DFT results

ZnMgSi2P4 in I-4 was studied in DD-r2SCANH with spin-orbit coupling, where its calculated band-gap energy equals 2.14 eV.
the MoYB3(11-2) surface in P2_1/m was studied in r²SCAN, where its surface energy equals 2.20 J/m2.
Within r2SCAN+rVV10, Sr3GeO in Pnma is found to have a theoretical density of 4.59 g/cm³, an E_compound − E_competing phases of -22 meV/atom and an atomisation energy per atom of 4.19 eV/atom.
Within r²SCAN, Pd2LaSi2 in C2/c is found to have a net magnetic moment μ of 0.00 Bohr magnetons per atom.